Computed values

Within r2SCAN+D3(BJ), SbOBr2I (space group No. 12) (remark: doubtful: it includes the strain energy of another functional's geometry) is found to have a formation energy per atom of -0.7 eV atom⁻¹.

rubidium potassium sodium antimonide (RbKNaSb) (space group No. 186) was studied in DFT (LDA), where its conduction-band effective mass equals 0.12 m_0.